First-principles data

AFQMC predicts that AgAlSe$_{2}$ [#156] has a cohesive energy of 3.610 eV/atom.

AFQMC gives GeLiP [#160] a cohesive energy of 3.402 eV/atom.

AFQMC predicts that AlSiTe [#12] has a cohesive energy of 3.919 eV/atom.

AFQMC gives BeHgS$_{2}$ [#160] a cohesive energy of 3.150 eV/atom.